Computed values

1. KYTi2O6 (Cm), lattice parameters set to KLaTi2O6 values: hybrid DFT (HSE06) calculated min. direct gap 4.217 eV
2. GaP: GW (G0W0 from PBEsol) calculated min. direct gap 2.411 eV [expt.: smallest direct gap 2.78 eV (zincblende, 300 K, at zone centre)]
3. Zn4SiGe3N8 (P1), +2.4% uniaxial strain along [010]: DFT (PBE) calculated min. direct gap 1.769 eV
4. ordered Sc0.25Al0.75N (Cm): DFT (PBEsol) calculated min. direct gap 3.741 eV